Relaxed structures from a DFT study of these cases:
- a 2-atom Zn cluster on Ru(0001), with a full layer of H in fcc hollows
- a single Zn adatom on Ru(0001), with a full layer of H in fcc hollows
- a 3-atom Zn cluster on Ru(0001), with a full layer of H in fcc hollows
- a 4-atom Zn cluster on Ru(0001), with a full layer of H in fcc hollows
- a 5-atom Zn cluster on Ru(0001), with a full layer of H in fcc hollows
- a 6-atom Zn cluster on Ru(0001), with a full layer of H in fcc hollows

They can include metastable forms and reference structures, such as a clean host or a free molecule. Learned potentials proposed many of the starting structures, and made any amorphous part.

A slab (H16Ru64Zn5), relaxed in PBEsol with the first 32 atoms held:
85
Lattice="10.788 0 0 -5.394 9.3427 0 0 0 25.9" pbc="T T F"
Ru -0.002 1.559 2
Ru 2.695 1.559 2
Ru 5.392 1.559 2
Ru 8.089 1.559 2
Ru -1.35 3.894 2
Ru 1.347 3.894 2
Ru 4.044 3.894 2
Ru 6.741 3.894 2
Ru -2.699 6.23 2
Ru -0.002 6.23 2
Ru 2.695 6.23 2
Ru 5.392 6.23 2
Ru -4.047 8.566 2
Ru -1.35 8.566 2
Ru 1.347 8.566 2
Ru 4.044 8.566 2
Ru 1.347 0.78 4.126
Ru 4.044 0.78 4.126
Ru 6.741 0.78 4.126
Ru 9.438 0.78 4.126
Ru -0.002 3.116 4.126
Ru 2.695 3.116 4.126
Ru 5.392 3.116 4.126
Ru 8.089 3.116 4.126
Ru -1.35 5.452 4.126
Ru 1.347 5.452 4.126
Ru 4.044 5.452 4.126
Ru 6.741 5.452 4.126
Ru -2.699 7.787 4.126
Ru -0.002 7.787 4.126
Ru 2.695 7.787 4.126
Ru 5.392 7.787 4.126
Ru 2.696 1.546 6.188
Ru 0.003 1.562 6.23
Ru 5.387 1.56 6.24
Ru 8.089 1.558 6.237
Ru -1.346 3.897 6.23
Ru 1.33 3.885 6.208
Ru 4.058 3.896 6.226
Ru 6.736 3.896 6.222
Ru -2.691 6.232 6.223
Ru -0.012 6.237 6.189
Ru 2.704 6.242 6.226
Ru 5.391 6.23 6.199
Ru -4.042 8.571 6.223
Ru -1.349 8.566 6.228
Ru 1.345 8.56 6.24
Ru 4.042 8.561 6.223
Ru 2.678 3.097 8.232
Ru 1.322 5.446 8.233
Ru 6.771 0.798 8.32
Ru 9.414 0.772 8.315
Ru 8.071 3.099 8.315
Ru 4.096 5.482 8.35
Ru 6.741 5.465 8.311
Ru -2.727 7.771 8.314
Ru 5.404 7.781 8.311
Ru 1.349 0.785 8.384
Ru 4.04 0.795 8.386
Ru 0.003 3.119 8.438
Ru 5.395 3.115 8.428
Ru -1.345 5.451 8.385
Ru 0.009 7.777 8.386
Ru 2.696 7.79 8.429
H 2.675 4.661 9.121
H 8.145 0.001 9.396
H 9.405 2.318 9.352
H 6.768 2.386 9.396
H -2.722 4.732 9.354
H -1.387 7.041 9.423
H 6.726 7 9.381
H -5.356 9.295 9.354
H -2.69 9.296 9.423
H -0.136 9.267 9.389
H 5.558 4.627 9.45
H 4.087 7.176 9.45
H 0.638 1.917 9.59
H 4.751 1.903 9.593
H -0.721 4.27 9.59
H 1.324 7.839 9.593
Zn 2.701 1.742 10.43
Zn 0.16 6.144 10.43
Zn 3.998 3.922 10.547
Zn 2.697 6.176 10.547
Zn 1.359 3.901 10.558

A slab (H16Ru64Zn5), relaxed in RPBE with the first 32 atoms held:
85
Lattice="10.788 0 0 -5.394 9.3427 0 0 0 25.9" pbc="T T F"
Ru -0.002 1.559 2
Ru 2.695 1.559 2
Ru 5.392 1.559 2
Ru 8.089 1.559 2
Ru -1.35 3.894 2
Ru 1.347 3.894 2
Ru 4.044 3.894 2
Ru 6.741 3.894 2
Ru -2.699 6.23 2
Ru -0.002 6.23 2
Ru 2.695 6.23 2
Ru 5.392 6.23 2
Ru -4.047 8.566 2
Ru -1.35 8.566 2
Ru 1.347 8.566 2
Ru 4.044 8.566 2
Ru 1.347 0.78 4.126
Ru 4.044 0.78 4.126
Ru 6.741 0.78 4.126
Ru 9.438 0.78 4.126
Ru -0.002 3.116 4.126
Ru 2.695 3.116 4.126
Ru 5.392 3.116 4.126
Ru 8.089 3.116 4.126
Ru -1.35 5.452 4.126
Ru 1.347 5.452 4.126
Ru 4.044 5.452 4.126
Ru 6.741 5.452 4.126
Ru -2.699 7.787 4.126
Ru -0.002 7.787 4.126
Ru 2.695 7.787 4.126
Ru 5.392 7.787 4.126
Ru 0.001 1.559 6.258
Ru 2.699 1.557 6.278
Ru 5.385 1.556 6.268
Ru 8.087 1.564 6.277
Ru -1.351 3.902 6.274
Ru 1.347 3.895 6.284
Ru 4.039 3.894 6.286
Ru 6.744 3.902 6.279
Ru -2.697 6.223 6.253
Ru -0.008 6.232 6.296
Ru 2.693 6.231 6.284
Ru 5.394 6.23 6.288
Ru -4.055 8.566 6.289
Ru -1.345 8.569 6.268
Ru 1.347 8.564 6.272
Ru 4.04 8.566 6.257
Ru 1.317 0.797 8.429
Ru 6.761 0.8 8.412
Ru 9.429 0.792 8.411
Ru -0.012 3.114 8.415
Ru 5.405 3.123 8.416
Ru 8.085 3.103 8.425
Ru 1.374 5.441 8.423
Ru 4.027 5.442 8.435
Ru -2.696 7.784 8.393
Ru 2.693 7.784 8.419
Ru 4.064 0.785 8.454
Ru 2.694 3.118 8.525
Ru 6.741 5.435 8.462
Ru -1.353 5.458 8.53
Ru -0.006 7.78 8.524
Ru 5.349 7.792 8.481
H 6.688 7.039 9.439
H -2.812 9.247 9.428
H 5.531 0.008 9.533
H 8.082 0.022 9.474
H 10.767 0.035 9.49
H 6.747 2.332 9.492
H 9.436 2.334 9.483
H 1.293 2.4 9.548
H 4.092 2.384 9.537
H -0.047 4.61 9.495
H 2.704 4.646 9.538
H 5.413 4.673 9.498
H 4.033 7.006 9.53
H 1.386 7.062 9.495
H -2.666 4.625 9.559
H -0.642 6.606 9.712
Zn 2.679 1.49 10.825
Zn -2.538 6.416 10.779
Zn -1.073 8.58 10.835
Zn 5.438 7.901 11.122
Zn -3.238 8.684 12.085

A slab (H16Ru64Zn5), relaxed in PBEsol with the first 32 atoms held:
85
Lattice="10.788 0 0 -5.394 9.3427 0 0 0 25.9" pbc="T T F"
Ru -0.002 1.559 2
Ru 2.695 1.559 2
Ru 5.392 1.559 2
Ru 8.089 1.559 2
Ru -1.35 3.894 2
Ru 1.347 3.894 2
Ru 4.044 3.894 2
Ru 6.741 3.894 2
Ru -2.699 6.23 2
Ru -0.002 6.23 2
Ru 2.695 6.23 2
Ru 5.392 6.23 2
Ru -4.047 8.566 2
Ru -1.35 8.566 2
Ru 1.347 8.566 2
Ru 4.044 8.566 2
Ru 1.347 0.78 4.126
Ru 4.044 0.78 4.126
Ru 6.741 0.78 4.126
Ru 9.438 0.78 4.126
Ru -0.002 3.116 4.126
Ru 2.695 3.116 4.126
Ru 5.392 3.116 4.126
Ru 8.089 3.116 4.126
Ru -1.35 5.452 4.126
Ru 1.347 5.452 4.126
Ru 4.044 5.452 4.126
Ru 6.741 5.452 4.126
Ru -2.699 7.787 4.126
Ru -0.002 7.787 4.126
Ru 2.695 7.787 4.126
Ru 5.392 7.787 4.126
Ru -0.001 1.56 6.205
Ru 2.697 1.558 6.226
Ru 5.386 1.556 6.214
Ru 8.087 1.564 6.22
Ru -1.35 3.901 6.221
Ru 1.347 3.894 6.229
Ru 4.04 3.893 6.232
Ru 6.745 3.903 6.224
Ru -2.697 6.218 6.201
Ru -0.007 6.23 6.236
Ru 2.693 6.229 6.228
Ru 5.394 6.228 6.232
Ru -4.056 8.568 6.229
Ru -1.342 8.571 6.21
Ru 1.348 8.564 6.219
Ru 4.038 8.567 6.203
Ru 1.31 0.799 8.331
Ru 4.07 0.785 8.342
Ru 6.765 0.803 8.31
Ru 9.428 0.793 8.309
Ru -0.012 3.113 8.315
Ru 5.409 3.124 8.315
Ru 8.086 3.1 8.321
Ru 1.376 5.439 8.325
Ru 4.025 5.441 8.334
Ru -2.692 7.788 8.28
Ru 2.695 7.783 8.316
Ru 2.695 3.117 8.397
Ru 6.742 5.429 8.361
Ru -1.351 5.458 8.404
Ru -0.003 7.779 8.39
Ru 5.34 7.793 8.351
H 6.684 7.037 9.278
H -2.849 9.227 9.295
H 8.083 0.016 9.352
H 10.752 0.027 9.367
H 6.748 2.332 9.374
H 9.436 2.336 9.364
H 1.299 2.396 9.423
H 4.089 2.378 9.406
H -2.668 4.636 9.433
H -0.042 4.615 9.367
H 2.703 4.648 9.409
H 5.409 4.674 9.379
H 4.036 7.009 9.401
H 1.382 7.06 9.364
H 0.138 9.34 9.401
H -0.601 6.585 9.573
Zn -2.562 6.453 10.54
Zn 2.691 1.417 10.586
Zn -1.14 8.57 10.573
Zn 5.556 7.885 10.886
Zn -3.197 8.659 11.817

A slab (H16Ru64Zn6), relaxed in r2SCAN+rVV10 with the first 32 atoms held:
86
Lattice="10.788 0 0 -5.394 9.3427 0 0 0 25.9" pbc="T T F"
Ru -0.002 1.559 2
Ru 2.695 1.559 2
Ru 5.392 1.559 2
Ru 8.089 1.559 2
Ru -1.35 3.894 2
Ru 1.347 3.894 2
Ru 4.044 3.894 2
Ru 6.741 3.894 2
Ru -2.699 6.23 2
Ru -0.002 6.23 2
Ru 2.695 6.23 2
Ru 5.392 6.23 2
Ru -4.047 8.566 2
Ru -1.35 8.566 2
Ru 1.347 8.566 2
Ru 4.044 8.566 2
Ru 1.347 0.78 4.126
Ru 4.044 0.78 4.126
Ru 6.741 0.78 4.126
Ru 9.438 0.78 4.126
Ru -0.002 3.116 4.126
Ru 2.695 3.116 4.126
Ru 5.392 3.116 4.126
Ru 8.089 3.116 4.126
Ru -1.35 5.452 4.126
Ru 1.347 5.452 4.126
Ru 4.044 5.452 4.126
Ru 6.741 5.452 4.126
Ru -2.699 7.787 4.126
Ru -0.002 7.787 4.126
Ru 2.695 7.787 4.126
Ru 5.392 7.787 4.126
Ru 0.003 1.556 6.237
Ru 2.689 1.556 6.237
Ru 5.388 1.553 6.237
Ru 8.091 1.554 6.237
Ru -1.345 3.896 6.237
Ru 1.345 3.888 6.197
Ru 4.036 3.896 6.237
Ru -2.696 6.236 6.237
Ru -0.018 6.222 6.22
Ru 2.709 6.222 6.221
Ru 5.387 6.236 6.237
Ru -4.048 8.572 6.237
Ru -1.357 8.57 6.197
Ru 1.346 8.584 6.22
Ru 4.049 8.57 6.197
Ru 6.739 3.895 6.258
Ru 1.345 0.781 8.329
Ru 5.413 3.129 8.324
Ru 8.066 3.13 8.325
Ru 1.346 5.437 8.257
Ru 6.74 5.427 8.324
Ru -0.017 7.796 8.257
Ru 2.708 7.796 8.257
Ru 4.053 0.77 8.401
Ru 9.427 0.77 8.401
Ru 0.002 3.131 8.4
Ru 2.69 3.131 8.401
Ru -2.685 7.785 8.401
Ru 5.376 7.784 8.401
Ru 6.74 0.774 8.457
Ru -1.346 5.455 8.457
Ru 4.037 5.455 8.458
H 1.345 7.01 9.162
H -1.227 2.266 9.398
H 3.913 2.264 9.402
H 6.738 2.364 9.378
H 5.414 4.66 9.379
H 8.066 4.662 9.379
H -4.049 7.16 9.402
H 0.013 0.014 9.459
H 2.676 0.013 9.458
H 1.343 2.319 9.459
H 5.375 0.774 9.61
H 8.106 0.775 9.61
H -0.664 4.272 9.61
H 3.354 4.27 9.61
H -2.028 6.637 9.61
H 4.723 6.64 9.61
Zn 1.345 4.079 10.465
Zn -1.192 8.475 10.466
Zn 3.883 8.475 10.465
Zn 0 6.233 10.583
Zn 2.689 6.233 10.582
Zn 1.345 8.563 10.583

A slab (H16Ru64Zn6), relaxed in r2SCAN+rVV10 with the first 32 atoms held:
86
Lattice="10.788 0 0 -5.394 9.3427 0 0 0 25.9" pbc="T T F"
Ru -0.002 1.559 2
Ru 2.695 1.559 2
Ru 5.392 1.559 2
Ru 8.089 1.559 2
Ru -1.35 3.894 2
Ru 1.347 3.894 2
Ru 4.044 3.894 2
Ru 6.741 3.894 2
Ru -2.699 6.23 2
Ru -0.002 6.23 2
Ru 2.695 6.23 2
Ru 5.392 6.23 2
Ru -4.047 8.566 2
Ru -1.35 8.566 2
Ru 1.347 8.566 2
Ru 4.044 8.566 2
Ru 1.347 0.78 4.126
Ru 4.044 0.78 4.126
Ru 6.741 0.78 4.126
Ru 9.438 0.78 4.126
Ru -0.002 3.116 4.126
Ru 2.695 3.116 4.126
Ru 5.392 3.116 4.126
Ru 8.089 3.116 4.126
Ru -1.35 5.452 4.126
Ru 1.347 5.452 4.126
Ru 4.044 5.452 4.126
Ru 6.741 5.452 4.126
Ru -2.699 7.787 4.126
Ru -0.002 7.787 4.126
Ru 2.695 7.787 4.126
Ru 5.392 7.787 4.126
Ru -0.007 1.559 6.233
Ru 2.687 1.566 6.222
Ru 5.389 1.571 6.204
Ru 8.098 1.562 6.235
Ru 1.342 3.903 6.217
Ru 4.049 3.896 6.234
Ru 6.752 3.891 6.247
Ru -2.688 6.226 6.25
Ru -0.003 6.214 6.224
Ru 2.703 6.212 6.209
Ru 5.394 6.228 6.245
Ru -4.045 8.565 6.238
Ru -1.362 8.57 6.186
Ru 1.346 8.57 6.224
Ru 4.059 8.576 6.198
Ru -1.351 3.895 6.256
Ru 1.362 0.802 8.331
Ru 4.035 0.761 8.336
Ru 6.693 0.819 8.31
Ru 0.036 3.112 8.331
Ru 2.668 3.103 8.325
Ru 5.413 3.117 8.339
Ru 6.752 5.435 8.328
Ru -2.671 7.798 8.348
Ru -0.044 7.826 8.261
Ru 2.725 7.779 8.264
Ru 9.465 0.785 8.38
Ru 1.349 5.429 8.379
Ru 4.05 5.454 8.43
Ru 5.389 7.774 8.421
Ru 8.066 3.102 8.528
Ru -1.344 5.498 8.455
H 1.351 7.149 9.169
H 2.579 9.288 9.204
H 3.993 2.313 9.335
H 2.735 0.031 9.395
H -1.216 2.326 9.368
H 1.363 2.338 9.414
H -0.032 4.631 9.439
H 5.363 4.601 9.411
H -2.628 4.675 9.411
H -4.024 7.114 9.373
H -5.297 9.303 9.442
H 6.115 1.937 9.525
H 2.791 4.611 9.463
H 4.694 6.64 9.624
H -1.757 6.747 9.61
H 7.899 3.045 10.248
Zn -0.05 9.283 10.408
Zn 7.868 1.299 10.646
Zn 2.736 6.261 10.555
Zn 0.118 6.575 10.584
Zn 4.05 8.539 10.552
Zn 1.828 8.312 11.617

A slab (H16Ru64Zn6), relaxed in r2SCAN+rVV10 with the first 32 atoms held:
86
Lattice="10.788 0 0 -5.394 9.3427 0 0 0 25.9" pbc="T T F"
Ru -0.002 1.559 2
Ru 2.695 1.559 2
Ru 5.392 1.559 2
Ru 8.089 1.559 2
Ru -1.35 3.894 2
Ru 1.347 3.894 2
Ru 4.044 3.894 2
Ru 6.741 3.894 2
Ru -2.699 6.23 2
Ru -0.002 6.23 2
Ru 2.695 6.23 2
Ru 5.392 6.23 2
Ru -4.047 8.566 2
Ru -1.35 8.566 2
Ru 1.347 8.566 2
Ru 4.044 8.566 2
Ru 1.347 0.78 4.126
Ru 4.044 0.78 4.126
Ru 6.741 0.78 4.126
Ru 9.438 0.78 4.126
Ru -0.002 3.116 4.126
Ru 2.695 3.116 4.126
Ru 5.392 3.116 4.126
Ru 8.089 3.116 4.126
Ru -1.35 5.452 4.126
Ru 1.347 5.452 4.126
Ru 4.044 5.452 4.126
Ru 6.741 5.452 4.126
Ru -2.699 7.787 4.126
Ru -0.002 7.787 4.126
Ru 2.695 7.787 4.126
Ru 5.392 7.787 4.126
Ru -0.013 1.562 6.186
Ru 2.694 1.563 6.224
Ru 5.408 1.569 6.198
Ru 8.091 1.558 6.238
Ru -1.358 3.902 6.222
Ru 1.343 3.906 6.204
Ru 4.052 3.898 6.235
Ru 6.735 3.895 6.234
Ru -2.703 6.239 6.217
Ru 0.003 6.231 6.234
Ru 2.706 6.227 6.247
Ru -4.049 8.55 6.224
Ru -1.343 8.548 6.209
Ru 1.348 8.563 6.245
Ru 4.054 8.561 6.25
Ru 5.392 6.23 6.256
Ru 1.304 0.819 8.261
Ru 4.074 0.772 8.264
Ru 9.465 0.791 8.347
Ru -0.01 3.097 8.337
Ru 8.104 3.137 8.331
Ru 2.647 3.154 8.31
Ru -1.378 5.438 8.326
Ru 6.778 5.448 8.33
Ru 1.367 5.452 8.34
Ru 2.706 7.77 8.327
Ru 6.738 0.767 8.421
Ru 5.42 3.121 8.38
Ru -2.697 7.765 8.38
Ru 0.005 7.789 8.43
Ru 4.02 5.438 8.527
Ru 5.398 7.833 8.454
H 2.699 0.143 9.169
H 3.927 2.281 9.204
H -0.053 4.647 9.336
H 8.113 0.107 9.373
H 6.841 2.295 9.443
H -1.311 2.366 9.395
H -2.683 4.672 9.414
H 5.525 4.662 9.367
H 1.317 6.936 9.411
H 4.114 7.012 9.411
H 6.711 6.969 9.439
H 2.069 4.271 9.526
H -1.258 6.947 9.462
H 0.649 8.975 9.623
H 4.99 9.086 9.607
H 3.852 5.381 10.247
Zn 1.298 2.273 10.408
Zn 5.398 1.531 10.552
Zn 3.821 3.635 10.646
Zn -1.309 8.598 10.555
Zn -3.924 8.912 10.585
Zn 3.178 1.307 11.62

A slab (H16Ru64Zn6), relaxed in r2SCAN+rVV10 with the first 32 atoms held:
86
Lattice="10.788 0 0 -5.394 9.3427 0 0 0 25.9" pbc="T T F"
Ru -0.002 1.559 2
Ru 2.695 1.559 2
Ru 5.392 1.559 2
Ru 8.089 1.559 2
Ru -1.35 3.894 2
Ru 1.347 3.894 2
Ru 4.044 3.894 2
Ru 6.741 3.894 2
Ru -2.699 6.23 2
Ru -0.002 6.23 2
Ru 2.695 6.23 2
Ru 5.392 6.23 2
Ru -4.047 8.566 2
Ru -1.35 8.566 2
Ru 1.347 8.566 2
Ru 4.044 8.566 2
Ru 1.347 0.78 4.126
Ru 4.044 0.78 4.126
Ru 6.741 0.78 4.126
Ru 9.438 0.78 4.126
Ru -0.002 3.116 4.126
Ru 2.695 3.116 4.126
Ru 5.392 3.116 4.126
Ru 8.089 3.116 4.126
Ru -1.35 5.452 4.126
Ru 1.347 5.452 4.126
Ru 4.044 5.452 4.126
Ru 6.741 5.452 4.126
Ru -2.699 7.787 4.126
Ru -0.002 7.787 4.126
Ru 2.695 7.787 4.126
Ru 5.392 7.787 4.126
Ru 8.091 1.548 6.187
Ru -0.004 1.57 6.25
Ru 2.693 1.57 6.249
Ru 5.383 1.55 6.205
Ru -1.336 3.901 6.224
Ru 4.036 3.9 6.236
Ru 6.737 3.891 6.224
Ru -2.687 6.245 6.21
Ru -0.007 6.222 6.218
Ru 2.697 6.225 6.234
Ru 5.375 6.239 6.198
Ru -4.047 8.568 6.245
Ru -1.354 8.57 6.233
Ru 1.344 8.555 6.22
Ru 4.043 8.568 6.237
Ru 1.347 3.894 6.257
Ru 1.352 0.797 8.331
Ru 4.034 0.795 8.339
Ru 6.758 0.781 8.339
Ru 9.415 0.797 8.346
Ru 5.384 3.057 8.31
Ru 8.076 3.064 8.263
Ru 1.331 5.485 8.333
Ru 6.732 5.479 8.264
Ru 0.022 7.774 8.327
Ru 2.668 7.792 8.332
Ru -1.334 5.465 8.382
Ru 4.024 5.473 8.382
Ru -2.706 7.794 8.427
Ru 5.403 7.793 8.422
Ru -0.042 3.102 8.451
Ru 2.715 3.106 8.523
H 5.49 4.606 9.207
H 7.963 4.608 9.177
H 0.048 9.317 9.344
H 2.768 0.017 9.41
H 8.04 0.023 9.397
H 1.305 2.382 9.409
H 0.052 4.669 9.442
H 2.637 4.809 9.374
H 1.336 7.02 9.414
H 4.025 7.116 9.443
H 5.293 9.317 9.377
H 4.668 2.01 9.521
H -1.337 7.109 9.457
H -0.967 2.141 9.597
H -4.052 7.754 9.622
H 2.839 3.002 10.251
Zn 6.821 2.31 10.409
Zn -1.705 3.826 10.589
Zn -2.752 6.249 10.554
Zn 5.41 6.245 10.554
Zn 4.373 3.825 10.65
Zn 6.718 4.426 11.612

A slab (H16Ru64Zn6), relaxed in r2SCAN+rVV10 with the first 32 atoms held:
86
Lattice="10.788 0 0 -5.394 9.3427 0 0 0 25.9" pbc="T T F"
Ru -0.002 1.559 2
Ru 2.695 1.559 2
Ru 5.392 1.559 2
Ru 8.089 1.559 2
Ru -1.35 3.894 2
Ru 1.347 3.894 2
Ru 4.044 3.894 2
Ru 6.741 3.894 2
Ru -2.699 6.23 2
Ru -0.002 6.23 2
Ru 2.695 6.23 2
Ru 5.392 6.23 2
Ru -4.047 8.566 2
Ru -1.35 8.566 2
Ru 1.347 8.566 2
Ru 4.044 8.566 2
Ru 1.347 0.78 4.126
Ru 4.044 0.78 4.126
Ru 6.741 0.78 4.126
Ru 9.438 0.78 4.126
Ru -0.002 3.116 4.126
Ru 2.695 3.116 4.126
Ru 5.392 3.116 4.126
Ru 8.089 3.116 4.126
Ru -1.35 5.452 4.126
Ru 1.347 5.452 4.126
Ru 4.044 5.452 4.126
Ru 6.741 5.452 4.126
Ru -2.699 7.787 4.126
Ru -0.002 7.787 4.126
Ru 2.695 7.787 4.126
Ru 5.392 7.787 4.126
Ru -0.012 1.558 6.202
Ru 2.695 1.569 6.217
Ru 5.403 1.558 6.202
Ru -1.352 3.888 6.235
Ru 1.33 3.903 6.211
Ru 4.06 3.903 6.212
Ru 6.742 3.888 6.235
Ru -2.699 6.229 6.221
Ru -0.002 6.232 6.238
Ru 2.695 6.233 6.247
Ru 5.393 6.232 6.238
Ru -4.05 8.555 6.213
Ru -1.347 8.554 6.213
Ru 4.045 8.573 6.25
Ru 8.089 1.555 6.25
Ru 1.345 8.574 6.25
Ru 1.337 0.777 8.269
Ru 4.054 0.776 8.269
Ru 8.089 3.145 8.339
Ru 2.695 3.175 8.298
Ru -1.356 5.425 8.33
Ru 6.748 5.425 8.33
Ru 1.345 5.463 8.342
Ru 4.046 5.464 8.342
Ru -2.698 7.766 8.344
Ru 2.696 7.759 8.329
Ru 6.718 0.781 8.433
Ru 9.462 0.782 8.433
Ru -0.015 3.125 8.376
Ru 5.408 3.125 8.378
Ru -0.005 7.8 8.448
Ru 5.396 7.8 8.45
H 2.695 0.136 9.245
H 1.429 2.389 9.273
H 3.96 2.382 9.266
H 8.089 0.162 9.42
H -0.012 4.65 9.397
H 5.4 4.648 9.398
H -2.697 4.686 9.41
H 2.695 4.682 9.425
H -1.281 6.921 9.44
H 1.294 6.95 9.406
H 4.096 6.95 9.406
H 6.667 6.921 9.442
H 6.758 2.333 9.459
H 9.415 2.332 9.456
H 0.662 8.956 9.63
H 4.729 8.957 9.631
Zn 0.271 1.449 10.558
Zn 5.123 1.454 10.559
Zn -4.017 8.5 10.572
Zn -1.374 8.501 10.571
Zn 2.709 3.194 10.864
Zn 2.699 0.935 11.68

A slab (H16Ru64Zn6), relaxed in RPBE with the first 32 atoms held:
86
Lattice="10.788 0 0 -5.394 9.3427 0 0 0 25.9" pbc="T T F"
Ru -0.002 1.559 2
Ru 2.695 1.559 2
Ru 5.392 1.559 2
Ru 8.089 1.559 2
Ru -1.35 3.894 2
Ru 1.347 3.894 2
Ru 4.044 3.894 2
Ru 6.741 3.894 2
Ru -2.699 6.23 2
Ru -0.002 6.23 2
Ru 2.695 6.23 2
Ru 5.392 6.23 2
Ru -4.047 8.566 2
Ru -1.35 8.566 2
Ru 1.347 8.566 2
Ru 4.044 8.566 2
Ru 1.347 0.78 4.126
Ru 4.044 0.78 4.126
Ru 6.741 0.78 4.126
Ru 9.438 0.78 4.126
Ru -0.002 3.116 4.126
Ru 2.695 3.116 4.126
Ru 5.392 3.116 4.126
Ru 8.089 3.116 4.126
Ru -1.35 5.452 4.126
Ru 1.347 5.452 4.126
Ru 4.044 5.452 4.126
Ru 6.741 5.452 4.126
Ru -2.699 7.787 4.126
Ru -0.002 7.787 4.126
Ru 2.695 7.787 4.126
Ru 5.392 7.787 4.126
Ru 1.347 3.892 6.247
Ru -1.352 8.567 6.247
Ru 4.046 8.567 6.247
Ru 0.002 1.557 6.28
Ru 2.692 1.557 6.28
Ru 5.389 1.553 6.283
Ru 8.093 1.553 6.283
Ru -1.343 3.894 6.283
Ru 4.037 3.894 6.283
Ru 6.741 3.894 6.312
Ru -2.695 6.236 6.283
Ru -0.01 6.225 6.275
Ru 2.704 6.225 6.275
Ru 5.389 6.236 6.283
Ru -4.047 8.57 6.28
Ru 1.347 8.576 6.275
Ru 1.347 0.78 8.409
Ru 5.412 3.127 8.411
Ru 8.07 3.127 8.411
Ru 1.347 5.435 8.362
Ru 6.741 5.429 8.411
Ru -0.015 7.795 8.362
Ru 2.709 7.795 8.362
Ru 4.053 0.77 8.497
Ru 9.429 0.77 8.497
Ru 0.003 3.129 8.497
Ru 2.691 3.129 8.497
Ru -2.685 7.784 8.497
Ru 5.379 7.784 8.498
Ru 6.741 0.772 8.564
Ru -1.343 5.456 8.564
Ru 4.037 5.456 8.564
H 1.347 7.008 9.317
H -1.216 2.26 9.52
H 3.908 2.259 9.521
H 6.741 2.368 9.491
H 5.419 4.657 9.491
H 8.063 4.658 9.491
H -4.047 7.165 9.521
H 0.047 0.03 9.552
H 2.647 0.029 9.552
H 1.347 2.281 9.552
H 5.374 0.786 9.724
H 8.108 0.785 9.724
H -0.671 4.265 9.724
H 3.365 4.264 9.724
H -2.039 6.633 9.724
H 4.733 6.633 9.724
Zn 1.347 4.024 10.676
Zn -1.238 8.501 10.676
Zn 3.932 8.501 10.676
Zn -0.049 6.202 10.815
Zn 2.743 6.202 10.815
Zn 1.347 8.62 10.815

A slab (H16Ru64Zn6), relaxed in PBEsol with the first 32 atoms held:
86
Lattice="10.788 0 0 -5.394 9.3427 0 0 0 25.9" pbc="T T F"
Ru -0.002 1.559 2
Ru 2.695 1.559 2
Ru 5.392 1.559 2
Ru 8.089 1.559 2
Ru -1.35 3.894 2
Ru 1.347 3.894 2
Ru 4.044 3.894 2
Ru 6.741 3.894 2
Ru -2.699 6.23 2
Ru -0.002 6.23 2
Ru 2.695 6.23 2
Ru 5.392 6.23 2
Ru -4.047 8.566 2
Ru -1.35 8.566 2
Ru 1.347 8.566 2
Ru 4.044 8.566 2
Ru 1.347 0.78 4.126
Ru 4.044 0.78 4.126
Ru 6.741 0.78 4.126
Ru 9.438 0.78 4.126
Ru -0.002 3.116 4.126
Ru 2.695 3.116 4.126
Ru 5.392 3.116 4.126
Ru 8.089 3.116 4.126
Ru -1.35 5.452 4.126
Ru 1.347 5.452 4.126
Ru 4.044 5.452 4.126
Ru 6.741 5.452 4.126
Ru -2.699 7.787 4.126
Ru -0.002 7.787 4.126
Ru 2.695 7.787 4.126
Ru 5.392 7.787 4.126
Ru 0.002 1.557 6.227
Ru 2.692 1.557 6.227
Ru 5.389 1.554 6.23
Ru 8.093 1.554 6.23
Ru -1.345 3.894 6.23
Ru 1.347 3.888 6.193
Ru 4.038 3.894 6.23
Ru 6.741 3.894 6.248
Ru -2.696 6.235 6.23
Ru -0.014 6.223 6.215
Ru 2.708 6.223 6.215
Ru 5.39 6.235 6.23
Ru -4.047 8.57 6.227
Ru -1.356 8.569 6.193
Ru 1.347 8.58 6.215
Ru 4.05 8.569 6.193
Ru 1.347 5.436 8.25
Ru -0.015 7.795 8.25
Ru 2.709 7.795 8.25
Ru 1.347 0.78 8.314
Ru 5.415 3.129 8.316
Ru 8.067 3.129 8.316
Ru 6.741 5.426 8.316
Ru 4.053 0.769 8.383
Ru 6.741 0.773 8.43
Ru 9.429 0.769 8.383
Ru 0.004 3.129 8.383
Ru 2.69 3.129 8.383
Ru -1.344 5.455 8.43
Ru 4.037 5.455 8.43
Ru -2.685 7.785 8.383
Ru 5.378 7.785 8.383
H 1.347 7.008 9.16
H 0.036 0.023 9.433
H 2.658 0.023 9.433
H -1.232 2.269 9.386
H 1.347 2.294 9.433
H 3.926 2.269 9.386
H 6.741 2.367 9.368
H 5.418 4.658 9.368
H 8.064 4.658 9.368
H -4.047 7.146 9.387
H 5.373 0.825 9.59
H 8.108 0.824 9.59
H -0.704 4.245 9.59
H 3.398 4.245 9.59
H -2.073 6.614 9.59
H 4.767 6.614 9.59
Zn 1.347 4.076 10.445
Zn -1.193 8.475 10.445
Zn 3.887 8.474 10.445
Zn -0.006 6.227 10.554
Zn 2.7 6.227 10.554
Zn 1.347 8.571 10.554
